Simulation summary

At the r²SCAN+U level, Cu6ThO8 (Fm-3m) shows a bulk modulus of 135 GPa.
At the r²SCAN level, MgCoB₄ (Cmmm) shows a bulk modulus of 210 GPa.
According to r²SCAN+rVV10, CsRbInSb2 (Pnma) has a bulk modulus of 16 GPa.
According to GGA-PBEsol, LiNbB₄ (Immm) has a bulk modulus of 218 GPa.
At the r²SCAN level, Ca₃Pr₅Zn₄ (P4/mmm) shows a bulk modulus of 35 GPa.
According to r²SCAN, Zn₂SnAs₂Se (I4̄m2) has a bulk modulus of 63 GPa.
According to r²SCAN, FeCo₂Ni₃Pt₃ (Pmmm) has a bulk modulus of 223 GPa.
At the r²SCAN+rVV10 level, P2S3 (C2) shows a bulk modulus of 20 GPa.
According to r²SCAN+rVV10, Ba₆CoSc₂Ta₃O₁₈ (P3̄m1) has a bulk modulus of 171 GPa.
According to r²SCAN, MgZn₂P₂ (P3̄m1) has a bulk modulus of 80 GPa.
At the r²SCAN+rVV10 level, Ga3AsS3 (Cm) shows a bulk modulus of 48 GPa.
At the GGA-PBEsol level, Mg₂NiAl₃ (P6₃/mmc) shows a bulk modulus of 86 GPa.